{"formula": "WSTe", "case": "two-dimensional structure, two layers, parallel, S over W", "xc": "DFT-HSE06", "calculated E_gap [eV]": 0.49}